Calculated properties

- gas-phase DEA reaction V(O)H + e⁻ → VO⁻ + H: r2SCAN-D4//ωB97X-D3(BJ) (remark: not checked against measurements) thermodynamic threshold (T = 0 K) 1.54 eV
- initially bare monoclinic ZrO2(-111), after adsorbing 3.0 HCl per nm², removal of one surface atom as H2O(g), 1.33 nm² cell: r2SCAN+rVV10 (remark: not checked against measurements; an upper bound) E_removal (easiest site found, any ligands from the surface) 2.04 eV
- pristine TiN (100) facet, C atom (bonded to 2 H, C and Ga) of intact adsorbed GaEt3, 0.86 nm⁻² coverage: r2SCAN on r2SCAN+rVV10 geometries (remark: the hole is probably overscreened in this small cell) atoms-in-molecules (AIM) charge on C with the core vacancy present and its charge counted -1.15 e, Bader electrons gained by the adsorbate upon core-hole creation (overestimates the charge transfer) 0.42
- [MoO2(C2H4NO2)(OH)(H2O)] dissolved in water, distorted octahedral, singlet, ligand bound by 1 amine N and 1 carboxyl O; ligand, in any protonation state: glycinate: ωB97M-V/SMD//B3LYP-D4 with no outer waters highest occupied molecular orbital (HOMO) energy -10.466 eV, lowest unoccupied MO energy (orbital may be spatially diffuse) -0.062 eV, continuum-model energy of solvation -168.7 kJ mol⁻¹, molecular electric dipole moment 14.70 D
- extra H atom at an interstitial site near the amorphous Al2O3/amorphous InGa3Zn2O8 interface, depth of 1.3 Å in amorphous InGa3Zn2O8 from interface 2, 1 O neighbor(s) in charge state +1, 1 Ga and 1 In neighbor(s) in charge state -1: DFT-r2SCAN (remark: one site in one model; not converged with the cell's size; its depth differs with its charge; the same calculation in HSE06 missed its lab check) U_eff = E(q+1) + E(q−1) − 2E(q) at q = 0 -3.33 eV
- non-crystalline In-Zn oxide of metal composition In:Zn = 1:5, Zn atom (bonded to 4 O; 2.64 Å from the defect) at interstitial H (charge -1; as H on metal; nearest metals Zn at 1.6 Å, In at 2.1 Å, Zn at 2.6 Å, Zn at 3.2 Å and Zn at 3.2 Å): LAK on r2SCAN geometries (remark: such values missed their lab check; a learned potential made the glass; usually not the lowest form at this charge) ⁶⁷Zn C_Q 18.7 MHz
- HF adsorbed on fluorinated wurtzite ZnO(0001), with 5.6 bridging F per nm², coverage 0.92 per nm², intact: r2SCAN+rVV10 (remark: the slab has an unscreened polarization field; a bond of the surface opens) net Bader charge of the adsorbate -0.03 e, change in vacuum level on adsorption 0.17 eV
- MgO (space group Fm-3m), Pt on Mg's site: DFT-HSE06 (remark: spin-orbit coupling matters here, and is left out; less sure for a partly filled d or f shell; the host's gap may be too narrow) (−/2−) CTL above the VBM 5.53 eV, (−/2−) CTL below the CBM 1.00 eV
- 4H-silicon carbide, arsenic–oxygen complex (AsSi–OC), minimum-energy configuration at every charge state: DFT-r2SCAN (remark: the pair may not be bound; not checked against measurements) ΔV_rel (q = +3, EF = EV) 2.4 Å3, relaxation volume of the defect with charge +3, electron chemical potential at the CBM 3.5 Å3, biaxial strain coefficient of the formation energy ((001) plane, tensile strain positive) in charge state +3, Fermi energy at the valence-band maximum -117 meV/%, strain sensitivity of the charged-state formation energy at the VBM, q = +3, uniaxial tensile stress along [100], signed per unit tensile strain -47 meV/%
- corundum-type gallium(III) oxide, copper in an interstitial position (Cu_i), using elemental reference phases for the atomic chemical potentials: DFT-HSE06 (remark: a lower state may be missing; not checked against measurements) formation energy with the Fermi level at midgap 2.25 eV, energetically most favorable charge state, Fermi level halfway between VBM and CBM 2 e, formation energy at the VBM for charge state +3 -3.50 eV, formation energy at the VBM for charge state +2 -2.39 eV, formation energy at the VBM for charge state +1 0.41 eV
- Sr-site-substituted SrTiO3 in the perovskite structure (4 Ca per 8 f.u.), one quasi-random cell, (001) film at -3% biaxial strain, space group P42mc: r2SCAN+rVV10 (remark: not checked against measurements; for one orientation of the dopants) O contribution to the valence band maximum 0.97, Ti contribution to the conduction band minimum 0.94
- Mn at the Σ11 (113) symmetric tilt grain boundary about [1-10] in bcc Mo, solute concentration at the boundary of 1 atom/0.99 nm²: RPBE (remark: only its sign in r2SCAN was checked against measurements) Rice-Wang change in work of separation per solute atom, solute at its most stable site on either fracture surface (negative if embrittling) 0.15 eV